First-principles data

beta-trisilicon tetranitride in P6<sub>3</sub>/m, C replacing Si paired with C replacing Si, charge +1, spin 1/2, about Cs symmetry, nucleus: N with 1 C at 1.53 Å and 2 Si at 1.76 to 1.77 Å, 2.41 Å from the atom with the most spin, mean of 2 alike by PBEsol on HSE06 geometries (remark: the sign means little, as η is near 1) → e²Qq/h (¹⁴N) -3.69 MHz